orthorhombic TaRuRhCu in Pmmm by MACE-MPA-0 (machine-learned potential) (remark: without LO-TO splitting) -> highest-frequency Γ mode without LO–TO splitting 228 cm-1
tetragonal LaPd$_5$Al$_2$ in I4/mmm by PET-OMat-S (machine-learned potential) -> C$_{44}$ 45.39 GPa, VRH Poisson's ratio 0.347, polycrystalline longitudinal sound velocity 4.365 km/s, v$_t$ (polycrystal) 2.115 km/s, Debye temperature Θ$_D$ from the average sound velocity 275.9 K
monoclinic Si$_4$Se$_5$SO$_2$ in C2 by DFT-r2SCAN -> average bond length from S to its 2 closest atoms 2.143 angstrom, average bond length from Se to its 2 closest atoms 2.276 angstrom
rhombohedral Mg$_2$Pb$_2$SnS$_5$ in R3m, uniaxial strain ε = +1.2% along [0001] by DFT-PBEsol -> cell volume per atom 22.1 Å^3/atom
orthorhombic AgAlO$_2$ in Pna2$_1$ by DD-RSH-CAM -> calculated E$_g$ (direct) 4.285 eV
Ge3STe2 in Cm by BEEF-vdW -> E$_{form}$ -0.15 eV atom⁻¹
monoclinic Zn$_2$Zr$_3$O$_8$ in C2/m by DFT-PBEsol -> effective mass of electrons 0.68 mₑ
orthorhombic Y$_2$CuAgSn in Amm2, at 4 GPa by r²SCAN+SOC -> cell volume per atom 21.4 Å^3/atom
Rb2Li2PbO4 in C2/m by DFT-PBEsol -> hole effective mass (harmonic mean over directions) 2.077 mₑ, VRH shear modulus G 32.30 GPa, VRH-averaged elastic modulus E 82.53 GPa, VRH Poisson's ratio 0.277, polycrystalline longitudinal sound velocity 4.222 km/s
orthorhombic NiSiGe in Pmn2$_1$ by PET-OMat-S (machine-learned potential) -> E$_{form}$ -0.16 eV atom⁻¹
hexagonal BP in P6$_3$/mmc by DFT-PBEsol -> density of states N(E) averaged over approximately E$_F$ ± 0.2 eV 0.271 states/eV per atom, average band velocity magnitude at E$_F$ 10.60 10⁵ m/s, relative energy vs. the sphalerite-type polymorph 1116 meV atom⁻¹
monoclinic Mg$_3$Te$_2$S in Cc, +1.5% biaxial strain in (001), no Poisson relaxation by DFT-PBEsol -> strain energy 3.904 meV atom⁻¹, avg. in-plane stress (+ = tension) 1.385 GPa